DFT results

Task: estimate the r2SCAN + SOC result for hexagonal titanium diboride (remark: The undoped crystal's own electrons and holes change the coefficient by 10 μV/K or more up to 10²¹ per cm³ at 300 K, up to 10²¹ at 600 K and up to 10²¹ at 900 K, and the second set's often at heavier doping and lower temperature too. Those values, of which some even have their sign reversed, hang on the overlap, and on giving electrons and holes the same relaxation time. r2SCAN can close a real gap).
Answer: S (undoped, τ ∝ 1/DOS, 300 K) 2 μV K⁻¹, S (undoped, τ ∝ 1/DOS, 600 K) -6 μV K⁻¹ and S (undoped, τ ∝ 1/DOS, 900 K) -9 μV K⁻¹

Q: What does r2SCAN + SOC give for K2CdPb in Cmcm (remark: The undoped crystal's own electrons and holes change the coefficient by 10 μV/K or more up to 10¹⁸ per cm³ at 300 K, up to 10²⁰ at 600 K and up to 10²⁰ at 900 K, and the second set's often at heavier doping and lower temperature too. Those values, of which some even have their sign reversed, hang on the gap, and on giving electrons and holes the same relaxation time. r2SCAN usually makes a gap too narrow. HSE06 gives these bands a gap of 0.36 eV)?
A: The S (undoped, τ ∝ 1/DOS, 300 K) is -376 μV K⁻¹, the S (undoped, τ ∝ 1/DOS, 600 K) is -231 μV K⁻¹ and the S (undoped, τ ∝ 1/DOS, 900 K) is -192 μV K⁻¹.

Q: What does r2SCAN + SOC give for CrB-type SrGe in Cmcm (remark: The undoped crystal's own electrons and holes change the coefficient by 10 μV/K or more up to 10²¹ per cm³ at 300 K, up to 10²¹ at 600 K and up to 10²¹ at 900 K, and the second set's often at heavier doping and lower temperature too. Those values, of which some even have their sign reversed, hang on the overlap, and on giving electrons and holes the same relaxation time. r2SCAN can close a real gap)?
A: The S (undoped, τ ∝ 1/DOS, 300 K) is 8 μV K⁻¹, the S (undoped, τ ∝ 1/DOS, 600 K) is 15 μV K⁻¹ and the S (undoped, τ ∝ 1/DOS, 900 K) is 19 μV K⁻¹.

Task: estimate the HSE06 + SOC result for Cd2Si2As3P in C2, no. 5.
Answer: S (undoped, τ ∝ 1/DOS, 900 K) -649 μV K⁻¹

Task: estimate the r2SCAN + SOC result for stannite copper cadmium germanium sulfide (remark: The undoped crystal's own electrons and holes change the coefficient by 10 μV/K or more up to 10¹⁹ per cm³ at 900 K, and the second set's often at heavier doping and lower temperature too. Those values hang on the gap, and on giving electrons and holes the same relaxation time. r2SCAN usually makes a gap too narrow. HSE06 gives these bands a gap of 1.60 eV).
Answer: S (undoped, τ ∝ 1/DOS, 600 K) -598 μV K⁻¹ and S (undoped, τ ∝ 1/DOS, 900 K) -382 μV K⁻¹

Task: estimate the r2SCAN + SOC result for arsenopyrite-type rhodium diphosphide in P2_1/c, no. 14 (remark: The undoped crystal's own electrons and holes change the coefficient by 10 μV/K or more up to 10¹⁹ per cm³ at 600 K and up to 10¹⁹ at 900 K, and the second set's often at heavier doping and lower temperature too. Those values hang on the gap, and on giving electrons and holes the same relaxation time. r2SCAN usually makes a gap too narrow. HSE06 gives these bands a gap of 0.81 eV).
Answer: S (undoped, τ ∝ 1/DOS, 300 K) 658 μV K⁻¹, S (undoped, τ ∝ 1/DOS, 600 K) 385 μV K⁻¹ and S (undoped, τ ∝ 1/DOS, 900 K) 286 μV K⁻¹

Q: What does r2SCAN + SOC give for SbAsSe3 in P2_1/m, no. 11 (remark: The undoped crystal's own electrons and holes change the coefficient by 10 μV/K or more up to 10¹⁹ per cm³ at 600 K and up to 10²⁰ at 900 K, and the second set's often at heavier doping and lower temperature too. Those values, of which some even have their sign reversed, hang on the gap, and on giving electrons and holes the same relaxation time. r2SCAN usually makes a gap too narrow. HSE06 gives these bands a gap of 0.54 eV)?
A: The S (undoped, τ ∝ 1/DOS, 300 K) is -540 μV K⁻¹, the S (undoped, τ ∝ 1/DOS, 600 K) is -260 μV K⁻¹ and the S (undoped, τ ∝ 1/DOS, 900 K) is -160 μV K⁻¹.

Task: estimate the HSE06 + SOC result for tin triphosphide in R-3m, no. 166.
Answer: S (undoped, τ ∝ 1/DOS, 300 K) 5 μV K⁻¹, S (undoped, τ ∝ 1/DOS, 600 K) 10 μV K⁻¹ and S (undoped, τ ∝ 1/DOS, 900 K) 12 μV K⁻¹

Q: What does r2SCAN + SOC give for SnSe2 in R-3m (remark: The undoped crystal's own electrons and holes change the coefficient by 10 μV/K or more up to 10¹⁹ per cm³ at 600 K and up to 10²⁰ at 900 K, and the second set's often at heavier doping and lower temperature too. Those values, of which some even have their sign reversed, hang on the gap, and on giving electrons and holes the same relaxation time. r2SCAN usually makes a gap too narrow. HSE06 gives these bands a gap of 0.95 eV)?
A: The S (undoped, τ ∝ 1/DOS, 300 K) is -974 μV K⁻¹, the S (undoped, τ ∝ 1/DOS, 600 K) is -507 μV K⁻¹ and the S (undoped, τ ∝ 1/DOS, 900 K) is -348 μV K⁻¹.

Q: What does r2SCAN + SOC give for Hf2ZrNi4Bi2Sb2 in I-42m, no. 121 (remark: The undoped crystal's own electrons and holes change the coefficient by 10 μV/K or more up to 10¹⁸ per cm³ at 600 K and up to 10¹⁹ at 900 K, and the second set's often at heavier doping and lower temperature too. Those values, of which some even have their sign reversed, hang on the gap, and on giving electrons and holes the same relaxation time. HSE06 gives these bands a gap of 0.61 eV)?
A: The S (undoped, τ ∝ 1/DOS, 300 K) is 39 μV K⁻¹, the S (undoped, τ ∝ 1/DOS, 600 K) is 107 μV K⁻¹ and the S (undoped, τ ∝ 1/DOS, 900 K) is 40 μV K⁻¹.

Q: What does r2SCAN + SOC give for cubic Laves phase PrPt2 (remark: The undoped crystal's own electrons and holes change the coefficient by 10 μV/K or more up to 10²¹ per cm³ at 300 K, up to 10²¹ at 600 K and up to 10²¹ at 900 K, and the second set's often at heavier doping and lower temperature too. Those values hang on the overlap, and on giving electrons and holes the same relaxation time)?
A: The S (undoped, τ ∝ 1/DOS, 300 K) is -5 μV K⁻¹, the S (undoped, τ ∝ 1/DOS, 600 K) is 1 μV K⁻¹ and the S (undoped, τ ∝ 1/DOS, 900 K) is 6 μV K⁻¹.

Task: estimate the r2SCAN + SOC result for rock-salt lanthanum antimonide in Fm-3m, no. 225 (remark: The undoped crystal's own electrons and holes change the coefficient by 10 μV/K or more up to 10²⁰ per cm³ at 300 K, up to 10²⁰ at 600 K and up to 10²⁰ at 900 K, and the second set's often at heavier doping and lower temperature too. Those values, of which some even have their sign reversed, hang on the overlap, and on giving electrons and holes the same relaxation time. r2SCAN can close a real gap. HSE06 gives these bands no gap).
Answer: S (undoped, τ ∝ 1/DOS, 300 K) -7 μV K⁻¹, S (undoped, τ ∝ 1/DOS, 600 K) -13 μV K⁻¹ and S (undoped, τ ∝ 1/DOS, 900 K) -19 μV K⁻¹

Q: What does r2SCAN + SOC give for KTiPSe5 in C2/m (remark: The undoped crystal's own electrons and holes change the coefficient by 10 μV/K or more up to 10¹⁹ per cm³ at 900 K, and the second set's often at heavier doping and lower temperature too. Those values hang on the gap, and on giving electrons and holes the same relaxation time. r2SCAN usually makes a gap too narrow. HSE06 gives these bands a gap of 1.63 eV)?
A: The S (undoped, τ ∝ 1/DOS, 600 K) is -181 μV K⁻¹ and the S (undoped, τ ∝ 1/DOS, 900 K) is -183 μV K⁻¹.

Q: What does r2SCAN + SOC give for Ag(XeF2)2(PF6) in I4/mcm, no. 140?
A: The S (undoped, τ ∝ 1/DOS, 900 K) is 340 μV K⁻¹.

Task: estimate the r2SCAN + SOC result for Ta3SBr7 in Cm, no. 8 (remark: The undoped crystal's own electrons and holes change the coefficient by 10 μV/K or more up to 10¹⁸ per cm³ at 600 K and up to 10¹⁹ at 900 K, and the second set's often at heavier doping and lower temperature too. Those values, of which some even have their sign reversed, hang on the gap, and on giving electrons and holes the same relaxation time. r2SCAN usually makes a gap too narrow. HSE06 gives these bands a gap of 1.58 eV; The holes are so heavy that they may hop rather than move in bands, which the calculation assumes).
Answer: S (undoped, τ ∝ 1/DOS, 600 K) -706 μV K⁻¹ and S (undoped, τ ∝ 1/DOS, 900 K) -490 μV K⁻¹

Task: estimate the HSE06 + SOC result for Hf3Pd4As4 in Pm.
Answer: S (undoped, τ ∝ 1/DOS, 300 K) -1 μV K⁻¹, S (undoped, τ ∝ 1/DOS, 600 K) 2 μV K⁻¹ and S (undoped, τ ∝ 1/DOS, 900 K) 3 μV K⁻¹